DFT results

rhombohedral BaCa2Si6 in R-3
functional: PET-OMAD-S (machine-learned potential)
formation enthalpy: -0.40 eV atom⁻¹

AgHgInSe3 in Cm
functional: DFT-r2SCAN
formation enthalpy: -0.43 eV atom⁻¹

cubic PbCl3 in Fm-3m
functional: rev-vdW-DF2
remark: doubtful: it includes the strain energy of another functional's geometry
formation enthalpy: -0.83 eV atom⁻¹

MnRh2Ga in Fm-3m
functional: optPBE-vdW
formation enthalpy: -0.49 eV atom⁻¹

triclinic In4AlGaP4Sb2 in P1
functional: r2SCAN+SOC
remark: doubtful: it includes the strain energy of another functional's geometry
formation enthalpy: -0.34 eV atom⁻¹

rhombohedral GeSi7C8 in R3m
functional: DFT-PBEsol
formation enthalpy: -0.19 eV atom⁻¹

monoclinic Ti3Zn6SiGe2 in C2/m
functional: DFT-PBEsol
formation enthalpy: -0.35 eV atom⁻¹

monoclinic BaBeSiO4 in Cm
functional: DFT (LDA)
formation enthalpy: -3.31 eV atom⁻¹

hexagonal Mg3Y3PdSi2 in P-62m
functional: PET-OMat-S (machine-learned potential)
formation enthalpy: -0.68 eV atom⁻¹

tetragonal Ta2NbC2Si in I4mm
functional: r2SCAN+SOC
formation enthalpy: -0.40 eV atom⁻¹

W3TaN4 in Pm
functional: r2SCAN+SOC
formation enthalpy: -0.27 eV atom⁻¹

rhombohedral VNb5N6 in R32
functional: OFR2
formation enthalpy: -1.39 eV atom⁻¹

monoclinic bismuth niobate (BiNbO4) in C2/c
functional: SCAN
remark: doubtful: it includes the strain energy of another functional's geometry
formation enthalpy: -2.20 eV atom⁻¹

orthorhombic GaSb4P2As3 in Imm2
functional: vdW-DF-cx
remark: doubtful: it includes the strain energy of another functional's geometry
formation enthalpy: 0.26 eV atom⁻¹

rhombohedral In3GaSe3S in R3m
functional: rVV10
formation enthalpy: -0.52 eV atom⁻¹

Na2ThAs2 in P-3m1
functional: DFT-PBEsol
formation enthalpy: -0.81 eV atom⁻¹

rhombohedral Na2HfI6 in R-3
functional: DFT-PBEsol
remark: doubtful: it includes the strain energy of another functional's geometry
formation enthalpy: -1.28 eV atom⁻¹

rhombohedral Au2In2CuSb in R3m
functional: r2SCAN+SOC
remark: doubtful: it includes the strain energy of another functional's geometry
formation enthalpy: -0.10 eV atom⁻¹

tetragonal BiAg2GaS4 in I-4
functional: r2SCAN+D3(BJ)-ATM
formation enthalpy: -0.45 eV atom⁻¹

orthorhombic InGa6P7 in Imm2
functional: DFT-PBEsol
formation enthalpy: -0.37 eV atom⁻¹

monoclinic Au2HgCl2Br2 in C2
functional: DFT-PBEsol
formation enthalpy: -0.30 eV atom⁻¹

tetragonal SnGe7 in I-42m
functional: DFT-r2SCAN
formation enthalpy: 0.35 eV atom⁻¹

tetragonal CaYSe2 in P4/mmm
functional: RPA@r2SCAN
formation enthalpy: -2.10 eV atom⁻¹

trigonal SnGeHfO6 in P312
functional: SOGGA11
formation enthalpy: -1.83 eV atom⁻¹

hexagonal SrCuGe in P6_3/mmc
functional: DFT (LDA)
formation enthalpy: -0.44 eV atom⁻¹

monoclinic CsKAuP in P2_1/m
functional: PET-OMat-S (machine-learned potential)
formation enthalpy: -0.48 eV atom⁻¹

monoclinic MgCd2Se2Te in Cm
functional: DFT-PBEsol
formation enthalpy: -0.69 eV atom⁻¹

orthorhombic Pd3Sn in Pmmn
functional: DFT-PBEsol
formation enthalpy: -0.52 eV atom⁻¹

tetragonal Mg3Y2Hf in P4/mmm
functional: DFT-HSE06
formation enthalpy: 0.00 eV atom⁻¹

cubic ScAgCd2 in Fm-3m
functional: rSCAN
formation enthalpy: -0.22 eV atom⁻¹

MgK2ZnF6 in Fm-3m
functional: RPA@r2SCAN
formation enthalpy: -3.19 eV atom⁻¹

orthorhombic Mo2PdSi3 in Amm2
functional: DFT-PBEsol
formation enthalpy: -0.21 eV atom⁻¹